Simulation summary

a Ge_2Si≡Ge• centre near the interface of SiO2 on relaxed Si0.25Ge0.75(001) (0.5 Å into the Si0.25Ge0.75 from interface 2, total charge 0, reaction: Ge• + H2O → Ge-OH + H) was studied in r²SCAN+rVV10 + transition-state theory with a kT/h prefactor (remark: one path at one site in one model; the bonds that change differ from those named; the released atom ends up bonded, not free; may include a change elsewhere in the stack; not checked against measurements), where its decadic logarithm of the ZPVE-corrected rate constant of the reverse reaction in s⁻¹ at 125 °C equals 4.4 and its decadic logarithm of the ZPVE-corrected rate constant of the reverse reaction in s⁻¹ at 400 °C equals 8.1.